Calculated properties

a Si dangling bond (backed by three O) near the interface of SiO2 on Si(001) under 1.5% biaxial compression (z = 3.3 Å into amorphous SiO2, with z = 0 at interface 2) was studied in TASK (remark: one site in one model; one charge is only metastable; the same calculation in HSE06 missed its lab check), where its +1/0 CTL with respect to the VBM of Si equals -0.27 eV and its 0/-1 CTL with respect to the VBM of Si equals 1.53 eV.